DFT results

an O vacancy near the interface of amorphous Al2O3 on amorphous SiO2 (5.2 Å into the amorphous Al2O3 from interface 1, at a site bonded to 4 Al) was studied in HSE06 hybrid DFT (remark: one site in one model; shallow levels aren't counted; a nearby site is lower; a lower state of another sort isn't counted; includes a wider rearrangement of the stack; a lower structure may be missing), where its stable charge with the Fermi level at the VBM of amorphous Al2O3 equals 2 e and its stable charge with the Fermi level at the CBM of amorphous Al2O3 equals -2 e.